Computed values

crystal; space group; system; functional; remark; lowest q = 0 optical phonon frequency ν_opt (minus sign if imaginary) [cm-1]
tetragonal Fe-Ni-Ag compound FeNi2Ag; P4/mmm; -; PBEsol; -; 111.6
tetragonal Hf-Ta-Zn compound HfTa2Zn3; P4/mmm; -; HSEsol; -; 88.41
Rb2NiBr5; I4mm; -; PET-OMat-S (machine-learned potential); -; 26.72
tetragonal Co-Ni-Al compound CoNiAl2; P4/mmm; -; MACE-MPA-0 (machine-learned potential); -; 160.7
hexagonal Ni-Pb-Ga compound Ni2PbGa2; P63/mmc; -; MACE-MPA-0 (machine-learned potential); -; 48.56
monoclinic Zr-Ti-Ta compound ZrTi2Ta6; C2/m; -; PBEsol; -; 57.71
orthorhombic C4H6I2N2Zn; Cmcm; at 8 GPa; r²SCAN+D3(BJ); -; -314.5
hexagonal ordered LuTe0.5S0.5; P63/mmc; -; PET-OMat-S (machine-learned potential); -; 57.71
orthorhombic Na4Cu2PSb; Amm2; -; PET-OMat-S (machine-learned potential); -; 77.88
Ta3Au5; P4/mmm; -; SevenNet-0 (machine-learned potential); -; 43.85
Ti4SiC3; P63/mmc; -; PET-OMAD-S (machine-learned potential); -; 76.77
Ti6MoCu; Pmmm; -; EAM (force field); doubtful: it relaxed to a cell whose proportions differ from the given one's by over 8%; 61.69
orthorhombic VB4 (vanadium boride); Immm; -; PET-OMat-S (machine-learned potential); -; 417.4
rhombohedral NaFeAs2O6; R3; -; PET-OMat-S (machine-learned potential); not the ground state; 131.7
AuCu2Mg; I-4m2; -; PET-MAD-S 1.6 (machine-learned potential); -; 100.7
tetragonal LuSc2ZnN (lutetium scandium zinc nitride); P4/mmm; -; HISS; -; 116.4
Ag2Sn3; P63/mmc; -; PET-OMAD-S (machine-learned potential); -; 27.50
hexagonal W-Co-Cu compound W3Co2Cu3; P-62m; -; MACE-MPA-0 (machine-learned potential); -; 74.84
tetragonal U2PdC2 (uranium palladium carbide); I4/mmm; -; MACE-MPA-0 (machine-learned potential); -; 83.79
cubic Mg4La4Li3CdIn4; P-43m; -; HSE06; -; 45.63
Ti2CuAl2; R3m; -; SevenNet-0 (machine-learned potential); -; 52.57
cubic perovskite lanthanum titanium trioxide; -; -; r2SCAN; -; 73.87
cubic Mg-Ni-Ag compound Mg2NiAg; Fm-3m; -; HSE12s; -; 95.71
Sr4PdAg3; R-3m; -; PBEsol; -; 47.60